PBEsol run on monoclinic cadmium aluminum phosphide Cd₃Al₂P₄ (C2/c, No. 15) (remark: without LO-TO splitting) finished: top optical phonon = 437 cm-1
PET-OMAD-S (machine-learned potential) run on triclinic Li₂ScGaSe₂Te₂ (P1, No. 1) (remark: without LO-TO splitting) finished: top optical phonon = 409 cm-1
PBEsol run on PbB2SnO6 (R-3) (remark: without LO-TO splitting) finished: top optical phonon = 1213 cm-1
r²SCAN run on trigonal S (P3₁21, No. 152) (remark: without LO-TO splitting) finished: top optical phonon = 493 cm-1; vs measured: S (orthorhombic (rhombic), Fddd): highest zone-centre phonon 477 cm⁻¹ (100 K, Raman-active Ag internal mode, Raman scattering)
PBEsol run on trigonal tantalum chromium tungsten carbide Ta₃CrW₂C₃ (P3m1, No. 156) (remark: without LO-TO splitting) finished: top optical phonon = 696 cm-1
PET-OMat-S (machine-learned potential) run on tetragonal chromium magnesium gold nitride CrMg₂AuN (P4/mmm, No. 123) (remark: not the ground state; without LO-TO splitting) finished: top optical phonon = 601 cm-1
MACE-MPA-0 (machine-learned potential) run on SrSnSe2 (P4/mmm) (remark: without LO-TO splitting) finished: top optical phonon = 151 cm-1
SevenNet-l3i5 (machine-learned potential) run on tetragonal Na₂TlSbO₄ (I4̄2m, No. 121) (remark: without LO-TO splitting) finished: top optical phonon = 682 cm-1
MACE-MPA-0 (machine-learned potential) run on CrRuFe2P4 (Pm) (remark: without LO-TO splitting) finished: top optical phonon = 396 cm-1
rVV10 run on monoclinic C₅H₅NO₃S (P2₁/c, No. 14), at a pressure of 4 GPa (remark: without LO-TO splitting) finished: top optical phonon = 3224 cm-1
PET-OMat-S (machine-learned potential) run on orthorhombic cobalt nickel tin germanide Co₂Ni₂SnGe (Pmc2₁, No. 26) (remark: without LO-TO splitting) finished: top optical phonon = 272 cm-1
PBEsol run on monoclinic tungsten molybdenum chromium carbide WMoCr₂C₂ (Pm, No. 6) (remark: without LO-TO splitting) finished: top optical phonon = 773 cm-1
PBEsol run on tetragonal scandium indium aluminum nitride Sc₂InAlN₄ (P4mm, No. 99) (remark: without LO-TO splitting) finished: top optical phonon = 728 cm-1
PET-OMat-S (machine-learned potential) run on cubic Ta-Pt compound TaPt₃ (Pm3̄m, No. 221) (remark: without LO-TO splitting) finished: top optical phonon = 158 cm-1
PBEsol run on cubic Zr-Ir-Cu-In compound ZrIrCuIn (F4̄3m, No. 216) (remark: without LO-TO splitting) finished: top optical phonon = 190 cm-1
BEEF-vdW run on AlB2-type CrB2 (P6/mmm), +3% biaxial strain in the (0001) plane, other dimensions held (remark: doubtful; without LO-TO splitting) finished: top optical phonon = 809 cm-1
LDA run on Fe3SnCd2 (P4/mmm) (remark: doubtful: it relaxed to a cell whose proportions differ from the given one's by over 8%; without LO-TO splitting) finished: top optical phonon = 232 cm-1
PET-OMAD-S (machine-learned potential) run on La4ZrN5 (I4/m) (remark: without LO-TO splitting) finished: top optical phonon = 476 cm-1
PET-OMat-S (machine-learned potential) run on tetragonal Co-Cu-Ag compound CoCu₄Ag₄ (I4/mmm, No. 139) (remark: not the ground state; without LO-TO splitting) finished: top optical phonon = 199 cm-1
MACE-MPA-0 (machine-learned potential) run on tetragonal Pb₅SSe₃Te (I4mm, No. 107) (remark: without LO-TO splitting) finished: top optical phonon = 215 cm-1
PBEsol run on tetragonal Pt-Ni-Cu-Co compound PtNi₂CuCo₄ (P4mm, No. 99) (remark: without LO-TO splitting) finished: top optical phonon = 278 cm-1
PET-MAD-S 1.6 (machine-learned potential) run on monoclinic Ta-Nb-Mo compound TaNb₂Mo₃ (P2/m, No. 10) (remark: without LO-TO splitting) finished: top optical phonon = 198 cm-1
MACE-MPA-0 (machine-learned potential) run on Mn3AsCl2Br (Pm) (remark: without LO-TO splitting) finished: top optical phonon = 261 cm-1
MACE-MPA-0 (machine-learned potential) run on tetragonal calcium hafnium tin oxide Ca₃HfSnO₇ (I4mm, No. 107) (remark: without LO-TO splitting) finished: top optical phonon = 764 cm-1
r²SCAN run on PaRu2In (Fm-3m), +1.6% biaxial strain in the (001) plane (remark: without LO-TO splitting) finished: top optical phonon = 165 cm-1
PBEsol run on tetragonal GeSiO₄ (P4̄2₁m, No. 113), (100) in-plane biaxial strain of +0.8% (remark: without LO-TO splitting) finished: top optical phonon = 864 cm-1
PET-OMat-S (machine-learned potential) run on BeTl2PbTe4 (Fmm2) (remark: without LO-TO splitting) finished: top optical phonon = 395 cm-1
HSE06+D3 run on orthorhombic C₈H₁₀ (Pbca, No. 61), (100) in-plane biaxial strain of -3% (remark: without LO-TO splitting) finished: top optical phonon = 3438 cm-1
MACE-MPA-0 (machine-learned potential) run on trigonal cobalt silicide Co₅Si (P3̄m1, No. 164) (remark: without LO-TO splitting) finished: top optical phonon = 305 cm-1
PBEsol run on NaTaO3 (Fd-3m) (remark: without LO-TO splitting) finished: top optical phonon = 894 cm-1
optPBE-vdW run on orthorhombic Pt-Ni-Cu-Al compound PtNiCuAl (Pmmm, No. 47) (remark: without LO-TO splitting) finished: top optical phonon = 277 cm-1
CHGNet 0.3.0 (machine-learned potential) run on CoMn2NbO6 (P1) (remark: without LO-TO splitting) finished: top optical phonon = 618 cm-1